First-principles data

* tetragonal RbKMg2Bi2 in #99: r2SCAN+rVV10 energy spacing of the two uppermost valence bands 0.00 eV
* monoclinic Y5O4(TeO3)2Cl3 in #12: r²SCAN energy spacing of the two uppermost valence bands 0.01 eV
* orthorhombic Li2AgNbS4 in #31: r²SCAN energy spacing of the two uppermost valence bands 0.00 eV
* HfZrCo2Sb2 in Pm: r²SCAN energy spacing of the two uppermost valence bands 0.00 eV
* monoclinic C3H3N3O2 in #14: r2SCAN+rVV10 energy spacing of the two uppermost valence bands 0.00 eV
* rhombohedral Ca2LaTaO6 in #148: r²SCAN energy spacing of the two uppermost valence bands 0.07 eV
* Ba2SbO2SI in P21/m: r2SCAN+rVV10 energy spacing of the two uppermost valence bands 0.26 eV
* trigonal TlErCdCl6 in #163: r2SCAN+rVV10 energy spacing of the two uppermost valence bands 0.33 eV
* triclinic C10H10N4O2S2 in #2: r2SCAN+rVV10 energy spacing of the two uppermost valence bands 0.23 eV
* orthorhombic CaTi2O5 in #55: r²SCAN energy spacing of the two uppermost valence bands 0.00 eV
* monoclinic Na2Bi(AsO4)(CO3) in #11: r²SCAN energy spacing of the two uppermost valence bands 0.00 eV
* monoclinic Sr2AlPaO6 in #14: r²SCAN energy spacing of the two uppermost valence bands 0.00 eV